Calculated properties

Crystal; Space group; System; Method; Remark; Result
one NO molecule on a suspended 1H-MoS2 monolayer with a MoS₆ vacancy (one Mo plus its six S neighbours); -; -; HSE06-D3(BJ) on r²SCAN+rVV10 geometries; "r2SCAN+rVV10 missed its lab check on the few such cases measured; the empty opening is metastable; one such state, which may not be the lowest"; energy change on dissociative chemisorption from the free gas -8.17 eV
Ge4SeS3; P-1; interstitial boron atom (B_i), atomically ordered alloy; r²SCAN+rVV10 with HSE06 band edges; a lower state may be missing; "trap level Et − Ev (2−/3−) 1.12 eV; trap depth Ec − Et (2−/3−) 0.49 eV"
Co2Si; Pnma; randomly distributed Co_Si substitutional defects, 12.0 per 100 lattice sites, i.e. 36% of the Si sublattice, ferromagnetic initialization; LDA on PBEsol geometries; any ferromagnetism of this host is weak, and may not be real; density of states at the Fermi level 0.91 states/(eV atom)
bare, distorted (100) surface of cubic TaN; -; "C atom (bonded to H, 2 C and Co; one of 4 alike) of intact adsorbed CoCp2, at a coverage of 0.65/nm²"; r²SCAN on r²SCAN+rVV10 geometries; "the thin slab distorts; the surface is metastable, as it has a lower form; partly dissociated, with a bond stretched by over 18%"; "Bader atomic charge q(C) in the electronic ground state -0.14 e; Bader charge on C in the core-hole state, including the charge of the hole -1.23 e; gain in QTAIM electron population of the adsorbate due to the core hole (exaggerates the charge transfer) 0.76; initial-state C 1s CLS range over like atoms (max − min) 0.30 eV"
B on Si's site near the interface of nitrided SiO2 on the polar faces of 4H-SiC; -; nitrided SiO2/4H-SiC interface 1 (Si face, (0001)), 3.7 Å into the 4H-SiC; DFT (r2SCAN); "one site in one model; the same calculation in HSE06 missed its lab check"; 0/-1 trap level above the valence band edge of 4H-SiC 0.70 eV
MoP; P-6m2; freestanding (11-20) thin film (t = 0.65 nm), 4 atomic planes, ordered array of 5.6 H adatoms per nm² on the upper surface; DFT (r2SCAN); "not checked against measurements; magnetic here, unlike the bulk, perhaps spuriously"; adsorption energy per H atom relative to ½ H2 (negative = bound, no ZPE) -0.58 eV
GeS2 glass; -; reaction S-S + HCl → S-Cl + H-S of one molecule with one S-S bond, d(S–S) = 2.06 Å for a single typical bond, attacked S: 1 S, 1 Ge, leaving S: 1 S, 1 Ge, 94° to the bond; PBE0-D3(BJ) on r²SCAN+rVV10 geometries; "not checked against measurements; a learned potential made the glass"; insertion energy of the intact molecule from the gas phase to a site beside the bond in the empty glass -0.36 eV
the gas-phase ligand exchange BH(CH3)2 + SiH4 → BH2CH3 + SiH3CH3; -; -; ωB97X-D3(BJ); -; "molar activation entropy from infinitely separated reactants along the singlet reaction path at 1 bar and 298 K -164.0 J/(mol K); zero-point energy of the singlet transition state relative to the separated reactants 19.8 kJ mol⁻¹"
amorphous Ga2O3; -; "Ga atom (bonded to 5 O; 3.79 Å from the defect) at an O vacancy holding one H (charge +1; as H on metal; the missing O was bonded to 3 Ga; nearest metals Ga at 1.8 Å, Ga at 2.2 Å, Ga at 2.3 Å, Ga at 3.1 Å and Ga at 3.6 Å)"; DFT (r2SCAN); "such values missed their lab check; a learned potential made the glass"; "⁷¹Ga C_Q 11.7 MHz; asymmetry parameter of the nuclear quadrupole interaction 0.57"
α-Al2O3; R-3c; C on O's site next to Y on Al's site, charge +3, spin 1/2, about C1 symmetry, nucleus: O with 3 Al at 1.81 to 1.92 Å and 1 Y at 2.48 Å, 2.6 Å from the atom with the most spin; r²SCAN on HSE06 geometries; -; "¹⁷O quadrupole coupling constant 2.48 MHz; net unpaired spin inside the atomic Voronoi polyhedron 0.024 electrons"
glassy AlOF; -; ligand transfer F* + BBr3 → Br* + BFBr2, which hands Br to a top Al atom (originally bonded to 4 F and 2 O), 1.39 nm² slab cell; ωB97M-V//r²SCAN+rVV10; "not checked against measurements; one site of one small amorphous model; the starting site has a lower form"; "E_ads of the reactant prior to reaction (more negative = stronger binding) -0.71 eV; E_rxn, isolated reactants to isolated products -0.41 eV; ΔE_rxn (separated reactants → adsorbed products, before desorption) -0.09 eV"
Hf(cyclo[C(CH2)CHCHCHCH])(CH3O)(MeCp)(CH3) adsorbed on Si-terminated HfSi(210) (axes b < c < a); -; -; r²SCAN+rVV10//rev-vdW-DF2; "the same calculation in rev-vdW-DF2 missed its lab check; an adsorbate's ring lies on the surface, and has nearly left its metal"; E_f (vs. Hf(s), CH4(g), H2O(g), H2(g)) 11.07 eV
F elimination from adsorbed SiF2 to adsorbed SiF on Si-terminated ZrSi2(021) (lattice axes c < a < b); -; -; harmonic transition-state theory on r²SCAN+rVV10//rev-vdW-DF2; "the same calculation in rev-vdW-DF2 missed its lab check on barriers; the barrier may be too low, as DFT didn't follow the whole path"; "log10 of the forward rate constant in s⁻¹ at 200 °C 4.4; log10 of the forward rate constant in s⁻¹ at 300 °C 5.8; log10 of the forward rate constant in s⁻¹ at 400 °C 6.8; 300 °C reverse rate constant per site at unit coverages, log10(k/s⁻¹) 3.8; reactive sticking coefficient at 300 °C (log10) 0.0"
HfZrO4; Pc; carbon-gallium pair (C_O–Ga_Hf), polar orthorhombic, layer-by-layer Hf/Zr ordering on (001), defect charge +1, O site (nearest neighbors: 2 Hf at 2.12–2.24 Å, 2 Zr at 2.15–2.26 Å); DFT (r2SCAN); -; "atoms-in-molecules (AIM) charge of one zirconium atom 3.6 Å from the defect's center 2.69 e; atoms-in-molecules (AIM) charge of one oxygen atom 5.0 Å from the defect's center -1.32 e; atoms-in-molecules (AIM) charge of one zirconium atom 5.5 Å from the defect's center 2.69 e"
zinc-blende GaAs; F-43m; Si on Ga's site next to a vacancy of Ga, charge -1, spin 1/2, about C1 symmetry, nucleus: As with 4 Ga at 2.45 to 2.47 Å, 4.09 Å from the atom with the most spin; PBEsol on HSE06 geometries; -; "CQ(⁷⁵As) 9.18 MHz; net unpaired spin inside the atomic Voronoi polyhedron 0.031 electrons"
InAlP2 (P-4m2) with Be on 12.5% of the In sites (1.4×10²¹ cm⁻³); -; ordered alloy, periodic array of neutral dopants, at the undoped r2SCAN lattice, no spin-orbit coupling; DFT (r2SCAN); not checked against measurements; Fermi level position below the valence band maximum of the undoped host at the same hole concentration with a jellium background 0.294 eV
the aqueous oxidation of the Si-C bond of SiF3-CH2SiH3 (a cluster model of SiC or SiCO) by H2SO5; -; 3 further explicit waters, etchant at 1 mol/L, its parts already together, multistep oxidation; ωB97M-V/SMD//B3LYP-D4; "this method missed its lab check; B3LYP-D4 and ωB97M-V disagree, so the saddle may be misplaced; probably too high, as this functional overestimates saddles with a long O-O bond"; "in vacuo electronic energy contribution to the free energy of activation at 25 °C 144.4 kJ mol⁻¹; solvation contribution to the Gibbs free energy of activation (implicit solvent, 25 °C) -55.4 kJ mol⁻¹; vibrational zero-point term in the activation Gibbs energy at T = 25 °C 2.2 kJ mol⁻¹; thermal enthalpy contribution to the Gibbs free energy of activation at 25 °C -2.2 kJ mol⁻¹; ΔG‡ − ΔH‡ at 25 °C (entropic term, −TΔS‡) 59.4 kJ mol⁻¹"
single Ir adatom at a type-A step edge (square microfacet) of Os(0001); -; -; transition-state theory on RPBE with r²SCAN+rVV10's prefactor; the same calculation in r2SCAN+rVV10 missed its lab check on barriers; "hopping rate per path along the step edge, at its foot, at 25 °C 7.4e-11 s⁻¹; hopping rate per path along the step edge, at its foot, at 100 °C 2.9e-06 s⁻¹; hopping rate per path along the step edge, at its foot, at 250 °C 0.49 s⁻¹; hopping rate per path along the step edge, at its foot, at 400 °C 390 s⁻¹"
zinc-blende InP; F-43m; P on In's site next to P on In's site, charge -1, spin 1/2, about C1 symmetry, nucleus: In with 4 P at 2.56 to 2.57 Å, 4.45 Å from the atom with the most spin; DD-PBE0 on HSE06 geometries; "this charge is never the stable one; the isotropic part lacks core polarization"; "indium-115 isotropic HFC constant 116 MHz; ¹¹⁵In dipolar hyperfine coupling T (A∥ = A_iso + 2T) 8.53 MHz"
Si at the coincidence interface of Cu(111) with Al-terminated wurtzite AlN(0001); -; one solute atom per 0.72 nm², matched at 13:9 surface cells, rotated by 13.9°, AlN strained by -2.2% and -2.2%; RPBE; "the same calculation in r2SCAN missed its lab check; an idealized interface, with no sites tried inside the AlN; the conductor would break within itself first; includes a transfer of charge that parted faces wouldn't have"; ΔW_sep per solute atom (Rice-Wang), solute on the AlN fracture surface, negative for embrittlement -0.02 eV
gaseous InI; -; name: indium monoiodide; binary-encounter-Bethe (BEB) theory on G0W0 levels//ωB97X-D3(BJ); not checked against measurements; "total electron ionization cross section at 70 eV 10.5 Å²; total electron ionization cross section at 100 eV 9.69 Å²; total electron ionization cross section at 200 eV 7.31 Å²; total electron ionization cross section at 500 eV 4.24 Å²; total electron ionization cross section at 1000 eV 2.57 Å²"
reaction Mo(N(CH3)2)2* → Mo(CH3NCH2)(N(CH3)2)* + H* on Si-terminated Mo5Si3(110); -; -; harmonic transition-state theory on r²SCAN+rVV10//rev-vdW-DF2; the same calculation in rev-vdW-DF2 missed its lab check on barriers; "log10 of the forward rate constant in s⁻¹ at 200 °C 7.2; log10 of the forward rate constant in s⁻¹ at 300 °C 8.2; log10 of the forward rate constant in s⁻¹ at 400 °C 8.9; 300 °C reverse rate constant per site at unit coverages, log10(k/s⁻¹) 3.1"
α-cristobalite SiO2(101) with a surface NH2 density of 4.9 nm⁻²; -; etch step (*O)3Si(OH) + H2O(g) → (*O)2Si(OH)2 + *OH (H2O breaking the Si-O back bond, with a neighbouring group of the surface as the proton's relay), A_cell = 1.63 nm²; r²SCAN+rVV10; the surface is metastable, as it has a lower form; "zero-point energy term ΔZPE in the reaction barrier from the adsorbed state -0.08 eV; transition-state ZPVE relative to that of the separated reactants 0.03 eV; ZPE correction to E_ads (before reaction) 0.12 eV; ΔZPE_rxn (separated reactants → product) 0.08 eV"
bimolecular gas-phase abstraction step GeH3 + TiCl4 → GeH3Cl + TiCl3; -; -; PW6B95-D3(BJ)//ωB97X-D3(BJ); the same calculation in ωB97M-V missed its lab check on transition metals' reaction enthalpies; enthalpy of reaction at 298 K -48.0 kJ mol⁻¹